{"formula": "CdSb₂Se₄", "sg": "C2/m", "xc": "r2SCAN+rVV10", "effective mass of electrons [mₑ]": 0.22}
{"formula": "Sn₃Ti₅B", "sg": "P6₃/mcm", "xc": "DFT-r2SCAN", "electron occupation of the 3d subshell per titanium atom": 3.0, "Ti 3d-band center vs. E_F (occupied states) [eV]": -1.59, "electron occupation of the 5s subshell per tin atom": 1.4, "Sn 5s-band center vs. E_F (occupied states) [eV]": -7.95, "electron occupation of the 5p subshell per tin atom": 3.1, "Sn 5p-band center vs. E_F (occupied states) [eV]": -2.91}
{"formula": "Zr4NiP", "sg": "P4/mcc", "xc": "DFT-r2SCAN", "bulk resistivity times mean free path along the axis where the product is largest [×10⁻¹⁶ Ω m²]": 20.2}
{"formula": "Bi₂NiNb₄", "sg": "I4/mcm", "xc": "DFT-r2SCAN", "heat of formation [eV atom⁻¹]": -0.1}
{"formula": "Fe₂HoGe₂", "sg": "I4/mmm", "xc": "DFT-r2SCAN", "real part of the dielectric constant at a wavelength of 633 nm": -0.84, "imaginary relative permittivity (2nk) at 633 nm": 16}
{"formula": "Co₂HfSc₂", "sg": "C2/c", "xc": "DFT-r2SCAN", "reflectance (λ = 450 nm) [%]": 52, "reflectance (λ = 550 nm) [%]": 58, "reflectance (λ = 633 nm) [%]": 57, "reflectance (λ = 650 nm) [%]": 57}
{"formula": "Au₃Ni₂La", "sg": "Imm2", "xc": "DFT-HSE06", "calculated fundamental gap including spin–orbit effects [eV]": 0.00}
{"formula": "Fe4B3", "sg": "C2/c", "xc": "DFT-r2SCAN", "compression modulus [GPa]": 210}
{"formula": "Y4Pt3Ga16", "sg": "P4/mmm", "xc": "DFT-r2SCAN", "ε_2 at 3 eV excluding the intraband (Drude) term": 20, "ε_2 at 5 eV excluding the intraband (Drude) term": 9.6}
{"formula": "C6H6Cl2CuN4", "sg": "P21", "xc": "r2SCAN+rVV10", "a-axis hole mass m_h,a [mₑ]": 4.9}
{"formula": "Al₃NiY₂", "sg": "P6₃/mmc", "xc": "DFT-r2SCAN", "ε_2 at 0.5 eV excluding the intraband (Drude) term": 68, "ε_2 at 0.75 eV excluding the intraband (Drude) term": 44, "ε_2 at 1 eV excluding the intraband (Drude) term": 19, "ε_2 at 1.25 eV excluding the intraband (Drude) term": 19, "ε_2 at 1.5 eV excluding the intraband (Drude) term": 17, "ε_2 at 2 eV excluding the intraband (Drude) term": 21}
{"formula": "Pu₂Ba₃NaO₉", "sg": "P1", "xc": "r2SCAN+U", "calculated smallest direct gap [eV]": 1.38, "calculated fundamental gap including spin–orbit effects [eV]": 1.24}
{"formula": "Mn₅Si", "sg": "Cmmm", "xc": "r2SCAN+SOC", "magneto-crystalline anisotropy energy density K_MCA [MJ/m³]": 0.029, "magnetocrystalline energy [meV per magnetic atom]": 0.0029, "spin magnetisation [T]": 0.30}
{"formula": "AuPdMg₄La₂", "sg": "Amm2", "xc": "DFT-r2SCAN", "reflectance (λ = 450 nm) [%]": 62, "reflectance (λ = 550 nm) [%]": 64, "reflectance (λ = 633 nm) [%]": 64, "reflectance (λ = 650 nm) [%]": 64}
{"formula": "RbGeB₃O₇", "sg": "Pna2₁", "xc": "DFT-r2SCAN", "heat of formation [eV atom⁻¹]": -2.4}
{"formula": "Y₃Si₆N₁₁", "sg": "P4bm", "xc": "DFT-r2SCAN", "modulus of rigidity [GPa]": 102, "Young's modulus [GPa]": 251, "Poisson's ratio σ": 0.23, "D_calc [g/cm^3]": 4.12, "bulk modulus (K) [GPa]": 153, "universal anisotropy index A^U": 0.44}